## clean Ru(0001), P atom (bonded to 3 O and C) of intact adsorbed BuPO3H2, coverage 0.63 per nm²
r²SCAN ΔSCF on r²SCAN+rVV10 geometries results
remark: not checked against measurements
core-level P 2p3/2 binding-energy shift (relative to P bonded to 3 O and C in gaseous BuPO3H2, after adding the adsorbate-free surface's work function): -0.28 eV
initial-state part of the P 2p3/2 shift (relative to P bonded to 3 O and C in gaseous BuPO3H2, after adding the adsorbate-free surface's work function): 1.83 eV
final-state (screening) part of the P 2p3/2 shift (relative to P bonded to 3 O and C in gaseous BuPO3H2, after adding the adsorbate-free surface's work function): -2.11 eV

## reaction Rh(cod)(Cp)* → Rh(cod)* + (Cp)* on Rh(211) precovered with 7.9 O per nm², 1.78 nm² cell, cod: 1,5-cyclooctadiene
harmonic transition-state theory on rev-vdW-DF2 results
remark: this method missed its lab check on clean surfaces' barriers; the layer rearranges into a higher form than its reference, and a lower one may exist; may be too fast, as any rise to the separated fragments isn't counted
log10 of the reaction probability per collision from the gas (300 °C, if the layer doesn't block it): 0.0

## amorphous In-Zn oxide (In:Zn = 1:5), O atom (bonded to 5 Zn; to 4 Zn without the defect; 3.32 Å from the defect) at interstitial H (charge -1; as H on metal; nearest metals Zn at 1.6 Å, Zn at 1.8 Å, Zn at 2.2 Å, Zn at 3.3 Å and Zn at 3.3 Å)
HSE06 on r²SCAN geometries results
remark: such values missed their lab check; a learned potential made the glass; usually not the lowest form at this charge; includes a lasting rearrangement of the glass
quadrupole coupling C_Q of ¹⁷O: 2.93 MHz

## a-InGaZnO₄ (cooling rate 3 K/ps), Ga atom (bonded to 4 O; 3.60 Å from the defect) at an O vacancy with one H 2.9 Å away (charge -1; as H on metal; the missing O was bonded to 3 In; the metals nearest to the vacant site are In at 1.9 Å, In at 1.9 Å, In at 2.0 Å, Zn at 2.9 Å and Ga at 3.5 Å)
r²SCAN results
remark: not checked against measurements; a learned potential made the glass; metals trap two of the electrons, and in HSE06 such forms are almost never as stable as charge +1; includes a lasting rearrangement of the glass; without the cell's charged background, about 0.2 eV higher per unit of positive charge; with the core hole its sign may differ
initial-state Ga 1s binding-energy shift (relative to its element's mean in the defect-free film): -0.55 eV
initial-state Ga 1s binding-energy shift (relative to the same atom without the defect): -0.11 eV

## amorphous oxide of In and Ga in the atomic ratio 1:2, O atom (bonded to 3 Ga; 3.78 Å from the defect) at interstitial H (charge -1; as a hydroxyl; nearest metals Ga at 2.4 Å, In at 2.8 Å, Ga at 2.9 Å, Ga at 3.1 Å and Ga at 3.4 Å)
r²SCAN results
remark: such values missed their lab check; a learned potential made the glass; metals trap two of the electrons, and in HSE06 such forms are almost never as stable as charge +1
quadrupole coupling C_Q of ¹⁷O: 5.40 MHz
field-gradient asymmetry η: 0.51

## bare θ-TaN(0001), ending in Ta, surface Ta atom (bonded to 3 N, and to 2 C and Mo of the adsorbate; level with the adsorbate-free surface's top heavy atom) beside reacted Mo(CO)6 (split into C5MoO5 (on Ta) and CO (on Ta)), coverage 1.12 per nm²
r²SCAN ΔSCF on r²SCAN+rVV10 geometries results
remark: its lab check passed, but had no case like this; the surface is metastable, as it has a lower form; its calibration, in a metal, may not carry over; other products may be lower
core-level Ta 4f7/2 binding energy (from the Fermi level, calibrated to one measured line): 23.19 eV

## α-cristobalite SiO₂(101) surface with 4.9 single silanol groups per nm², C atom (in C2H6OSSb; bonded to 2 H, O and C) of the adsorbed product of the step O-Sb(OEt)2* + H2S → O-Sb(OEt)(SH)* + EtOH (earlier: Sb(OEt)3 binds at O-H and loses OEt as EtOH), coverage 0.61 per nm²
r²SCAN+rVV10 results
remark: the product may have lower forms
bond length C-H: 1.10 Å
bond length C-O: 1.44 Å
bond length C-C: 1.51 Å
height above the adsorbate-free surface's top heavy atom: 2.1 Å

## amorphous oxide of Ga and Zn in the atomic ratio 1:2, Zn atom (bonded to 4 O at 1.87 to 2.06 Å), defect-free, quenched sample 4
r²SCAN results
remark: such values missed their lab check; a learned potential made the glass
quadrupole coupling C_Q of ⁶⁷Zn: -23.2 MHz
field-gradient asymmetry η: 0.80

## interstitial C near the interface of nitrided SiO2 on the polar faces of 4H-SiC, 0.6 Å into the amorphous SiO2 from interface 2, the C face, (000-1), of 4H-SiC against nitrided SiO2, bonded to 2 C at charge +2, bonded to 1 C + 3 Si at charge -2, Fermi level at the VBM of 4H-SiC, against graphite
HISS results
remark: one site in one model; includes a wider rearrangement of the stack; the defect moves or rebonds away from this site; not converged with the cell's size; not checked against measurements
formation energy (charge +1): -0.83 eV

## ZnSe (F-43m) with As on 6.25% of the Se sites (1.4×10²¹ cm⁻³), periodic array of neutral dopants, at the undoped r2SCAN lattice, no spin-orbit coupling
HSE06 on r²SCAN geometries results
remark: not checked against measurements
number of free holes per dopant: 1
theoretical band gap of the undoped host: 2.377 eV

## amorphous Ga-Zn oxide (Ga:Zn = 1:5), O atom (bonded to 3 Zn; to 4 Zn without the defect; 2.69 Å from the defect) at an O vacancy (charge 0; the missing O was bonded to 4 Zn; nearest metals Zn at 1.6 Å, Zn at 1.7 Å, Zn at 1.9 Å, Zn at 2.4 Å and Zn at 3.1 Å)
HSE06 on r²SCAN geometries results
remark: such values missed their lab check; a learned potential made the glass
quadrupole coupling C_Q of ¹⁷O: 3.37 MHz

## hexagonal La₂O₃, Ni atom occupying a La lattice site, charge -2, spin 1/2, about C1 symmetry, nucleus: Ni with 3 O at 1.94 to 2.10 Å and 2 La at 3.00 to 3.02 Å, part of the defect and with the most spin
DD-PBE0 on HSE06 geometries results
remark: transition-metal guests' couplings missed their lab check; much of the isotropic part may be the PAW potential's error; the orbital term is left out, and may be large
isotropic ⁶¹Ni hyperfine coupling a: 51.2 MHz

## Si2N2O [Cmc21], Fe on Si's site, net spin 5 μB at charge -1 and 4 μB at charge -2
HISS results
remark: such barriers missed their lab check, and real ones can be far lower
classical capture barrier from the configuration-coordinate curves (electron capture at charge -1): 0.97 eV
Marcus capture barrier (electron capture at charge -1): 0.83 eV

## hydroxylated β-Ga2O3(010), with 5.8 terminal OH and 5.8 bridging OH per nm², O atom (in C4H10GaO3; bonded to C and O) of the adsorbed product of the step O-GaEt2* + O3 → O-GaEt(CH2CH2-OOOH)* (earlier: GaEt3 binds at O-H and loses Et as C2H6), coverage 0.73 per nm²
PBEsol ΔSCF on r²SCAN+rVV10 geometries results
remark: not checked against measurements; the product may have lower forms; less sure, as electrons probably drifted into a level that the hole pulls down
core-level O 1s binding-energy shift (relative to O bonded to O in gaseous O3): -3.24 eV

## substrate-free HfO₂ film 6 cation layers thick, cut parallel to the (101) plane of the tetragonal P42/nmc crystal, indexed on a 3.6 × 3.6 × 5.2 Å cell, with 2 H2O taken up on each face, doped with 2 Al for Hf and 1 O vacancy per 45 Å² cell, dopants in the outermost cation layer at the face with the lower vacuum level before doping
one-shot HSE06 on r²SCAN+rVV10 orbitals and geometries results
remark: the same calculation in r2SCAN+rVV10 missed its lab check; includes the doped film's leaving its phase
segregation energy from the film's middle (negative if favorable): -0.598 eV per Al

## decomposition of HfHNCl* into HfHCl* and N* over Hf/N-terminated HfN(100)
rev-vdW-DF2 results
remark: this method puts whole depositions too far uphill
reaction energy (each species adsorbed separately): 2.58 eV